| Crystal | Space group | Method | Result |
|---|---|---|---|
| rhombohedral Zn₂AgMgLa₄ | R-3m | r2SCAN meta-GGA | imaginary dielectric function ε2 (interband only) at 3 eV 8.5; imaginary dielectric function ε2 (interband only) at 5 eV 6.0 |
| monoclinic Sn₃In₄Ca₂ | C2/m | r2SCAN meta-GGA | lightness (L*) 90; a* coordinate in CIELAB color space 0.00; CIELAB b* 1; chroma C* 1 |